Compound  System  Theory  Remark  out-of-plane IR intensity per cell [km/mol]
α-cristobalite SiO2(101) with 4.9 single silanols per nm²  band of the Mo-Cl stretch of Cl bonded to Mo (one mode per cell) at the reacting site after the step O-MoCl4* + AlMe3 → O-MoMeCl3* + AlMe2Cl (earlier: MoCl5 binds at O-H and loses Cl as HCl), 1.6 nm² cell  DFT-PBEsol  not checked against measurements; the product may have lower forms; less sure, as it couples to atoms that were held  14
β-Si3N4(0001) with 6.0 NH2/nm² and 6.0 NH/nm²  band of the scissor of NH2 bonded to Si (2 modes per cell) at the reacting site after the step N-H* + Ru(EtCp)(dmpd) → N-Ru(EtCp)* + Hdmpd (dmpd = 2,4-dimethylpentadienyl), 1.5 nm² cell  r²SCAN+rVV10  not checked against measurements; the product may have lower forms  11
adsorbate-free Si(001)-(2x1)  band of the Si-Si stretch of SiH3 bonded to Si (mixed with the motion of the slab's own bonds; one mode per cell) at the reacting site after the step SiH4(g) → SiH3* + H* (at the two atoms of one dimer (bare Si and bare Si)), 2.4 nm² cell  DFT-PBEsol  not checked against measurements; the product may have lower forms  0.3
bare Ir(111)  band of the antisymmetric Co-C stretch of CH bonded to two C and Co (2 modes per cell) at the reacting site after the step CoCp(CO)2 → Co(C5H5)(CO)* + CO*, 1.0 nm² cell  DFT-PBEsol  not checked against measurements; the product may have lower forms  1.0
H/Ge(001)-(2×1) (fully covered apart from the reacting sites)  band of the symmetric Ge-B stretch of BH2 bonded to two Ge (one mode per cell) at the reacting site after the step B2H6(g) → BH3* + BH3(g) (at the two atoms of one dimer (bare Ge and bare Ge)), 2.6 nm² cell  r²SCAN+rVV10  not checked against measurements; the product may have lower forms  0.8
Ru(0001) (clean)  band of the skeletal bend at C bonded to O, two Ru and W (mixed with the skeletal bend at Ru bonded to C, O and 9 Ru; the 3rd highest in wavenumber of 3 such; one mode per cell) at the reacting site before the step W(CO)5* → W(CO)4* + CO* (earlier: W(CO)6 dissociates at its bond to CO), 1.0 nm² cell  r²SCAN+rVV10  not checked against measurements  2.3
HfO2(-111) (monoclinic, hydroxylated, terminal OH 2.3/nm², bridging OH 2.3/nm²)  band of the bend of CH bonded to two C and Ru (the 6th highest in wavenumber of 6 such; 5 modes per cell) at the reacting site after the step O-H* + RuCp2 → O-Ru(C5H5)* + CpH, 1.3 nm² cell  rev-vdW-DF2  not checked against measurements; the product may have lower forms  28
amorphous InGaZnO4 surface with 6.9 OH groups per nm²  band of the O-H stretch of hydrogen-bonded OH bonded to Ga and Hf (one mode per cell) at the reacting site after the step O-HfCl3* + H2O → O-HfCl2(OH)* + HCl (earlier: HfCl4 binds at O-H and loses Cl as HCl), 1.2 nm² cell  rev-vdW-DF2  not checked against measurements; one small patch, and a learned potential made the glass; other bonds also changed, which the equation doesn't show; the product may have lower forms  4.1
bare Rh(111)  band of the symmetric In-C stretch of CH3 bonded to In (one mode per cell) at the reacting site after the step InMe3 → InMe2* + Me*, 1.0 nm² cell  r²SCAN+rVV10  not checked against measurements; the product may have lower forms  3.8
Mo(110) (clean)  band of the antisymmetric deformation of CH3 bonded to N (the higher in wavenumber of 2 such; 2 modes per cell) at the reacting site before the step NMe2* → MeN=CH2* + H* (earlier: NMe2 is adsorbed alone), 1.1 nm² cell  r²SCAN+rVV10  not checked against measurements  8.6